Calculations on Ba$_{2}$PbUO$_{6}$ (Fm$\bar{3}$m, cubic) with HSE06 hybrid DFT yield a formation energy from the elements of -2.70 eV atom⁻¹.